Simulation summary

HISS predicts that hexagonal RuRh3(10-10) [P6_3/mmc, No. 194] (9.3-Å-thick slab) has a calculated band gap of 0.00 eV.

DD-RSH-CAM gives tetragonal Bi2Sb4O8BrCl [I4/mmm, No. 139] a calculated band gap of 1.81 eV.

DFT-HSE06 gives rhombohedral BaCu4P2(10-11) [R-3m, No. 166] (6.9-Å-thick slab) a calculated band gap of 0.00 eV.

r2SCAN+rVV10 predicts that tetragonal TiPd(110) [P4/mmm, No. 123] (21.7-Å-thick slab) has a calculated band gap of 0.00 eV.

DFT-HSE06 gives tetragonal KTlCl4(001) [I4_1/a, No. 88] (3.8-Å-thick slab) a calculated band gap of 4.64 eV.

DFT-HSE06 predicts that a (10-10) film of RuZn2Si (about 10 Å thick (on the ordered crystal's own axes), with Co for the outermost Ru) has a calculated band gap of 0.00 eV.

DFT-r2SCAN gives tetragonal GeTe(001) [P4/m, No. 83] (9.9-Å-thick slab) a calculated band gap of 0.86 eV. In the lab, bulk GeTe (R3m) shows an optical gap of 0.8 eV (crystalline, approximate absorption edge, probably Burstein-shifted above the true gap).

PBEsol+D3(BJ) predicts that orthorhombic Bi3InTe6(110) [Cmc2_1, No. 36] (9.6-Å-thick slab) has a calculated band gap of 0.83 eV.

HISS gives trigonal Pd2CuIn(11-20) [P3m1, No. 156] (5.8-Å-thick slab) a calculated band gap of 0.00 eV.

DFT-r2SCAN predicts that rhombohedral LiYPo2 [R-3m, No. 166] has a calculated band gap of 1.16 eV.

HISS+SOC gives orthorhombic InBi(010) [Pmmn, No. 59] (16.9-Å-thick slab) a calculated band gap of 0.00 eV.

DD-RSH-CAM predicts that monoclinic Zr2TiSiO8 [Pm, No. 6] has a calculated band gap of 5.62 eV.

HISS gives the (11-20) surface of LiBaP [P-6m2] (17.5 Å film) a calculated band gap of 1.37 eV.

BLYP predicts that tetragonal Ba2InO4(001) [I4/mmm, No. 139] (19.8-Å-thick slab) has a calculated band gap of 0.00 eV.

rev-vdW-DF2 gives tetragonal RuGeSi [P4/nmm, No. 129] a calculated band gap of 0.00 eV.

optB86b-vdW predicts that tetragonal RhPt2Al3(110) [P4/mmm, No. 123] (6.2-Å-thick slab) has a calculated band gap of 0.00 eV.